At the r2SCAN meta-GGA level, dialuminum tritelluride (Al<sub>2</sub>Te<sub>3</sub>) (#9) shows a density of 4.46 g cm⁻³ and a cohesive energy (E<sub>coh</sub>) of 3.35 eV/atom. In experiments on Al2Te3 (disordered-vacancy wurtzite type, P63mc), the density is 4.54 g/cm³. In experiments on Al2Te3 (phase not stated), the cohesive energy is 3.36 eV per atom (heats of formation).
At the a fit to the RPA's screening (on r2SCAN's bands) level, CsSb(OH)<sub>4</sub> (#5) shows a range-separation parameter μ of 1.27 Å⁻¹.
According to r2SCAN meta-GGA, diindium trioxide (In<sub>2</sub>O<sub>3</sub>) (#60) has a mean phonon Γ/ω (r2SCAN, 300 K) of 1.9 %, a lattice thermal conductivity along the most conductive direction at 300 K (BTE, r2SCAN) of 11.95 W m-1 K-1, a phonon mean free path at 50% cumulative lattice thermal conductivity at 300 K (BTE, r2SCAN) of 87.2 nm, a lattice contribution to the thermal conductivity at 300 K (directional average, single isotope per element, r2SCAN + BTE) of 11.81 W m-1 K-1 and a 4ph scattering rate Γ<sub>4ph</sub> normalised by the total rate for heat-carrying modes at 300 K (BTE with r2SCAN force constants) of 4 %.
According to r2SCAN meta-GGA, LiAlBr4 (I-4) has a magnetization M of 0.00 Bohr magnetons per atom.
At the r2SCAN+rVV10 level, BaCa3Ti4O12 (Pm) shows a magnetization M of 0.00 Bohr magnetons per atom.
At the r2SCAN+rVV10 level, scandium carbodiimide (Sc<sub>2</sub>(CN<sub>2</sub>)<sub>3</sub>) (#12) shows an E<sub>form</sub> of -0.81 eV/atom.
According to the Bethe-Salpeter equation (on r2SCAN's bands), Ba2AsBr (No. 166) has a BSE-calculated electron–hole binding energy of the lowest-lying spin-singlet exciton of 0.246 eV, a splitting between the lowest singlet and the lowest bright exciton of 9 meV and a total oscillator strength of the lowest bright exciton of 0.59 per nm³.
According to r2SCAN meta-GGA, Pd<sub>5</sub>SbAs (#123) has an E<sub>form</sub> of -0.40 eV/atom.